{"formula": "W₅Ir₂B₁₄", "sg": "Pmmn", "xc": "time-dependent r²SCAN", "energy of the dominant peak in the electron energy-loss spectrum from time-dependent DFT [eV]": 26.4}
{"formula": "InAl₂F₉", "sg": "P321", "xc": "DFT (r2SCAN)", "mass density [g/cc]": 3.85, "decomposition energy ΔE_d (compound minus competing phases) [meV atom⁻¹]": 28, "crystal binding energy relative to isolated atoms [eV/atom]": 4.94}
{"formula": "(101̄1)-oriented Lu₂AsTe surface", "sg": "P6₃/mmc", "xc": "r²SCAN+rVV10", "γ_surf [J m⁻²]": 1.21}
{"formula": "PbSnO2", "sg": "P4mm", "xc": "DFT (r2SCAN)", "mean atomic volume [Å³/atom]": 19.2}